DFT results

Q: What does DFT-PBEsol give for orthorhombic BePd<sub>3</sub> (Cmcm) (remark: not checked against measurements)?
A: The ρ₀λ product along a (constant mean free path approximation) is 8.82 ×10⁻¹⁶ Ω m², the product of bulk resistivity and electron mean free path for current along b, with constant mean free path is 13.2 ×10⁻¹⁶ Ω m², the resistivity–mean free path product for transport along c, constant-λ approximation is 15.6 ×10⁻¹⁶ Ω m² and the product of bulk resistivity and electron mean free path, averaged over current directions, with constant mean free path is 11.9 ×10⁻¹⁶ Ω m².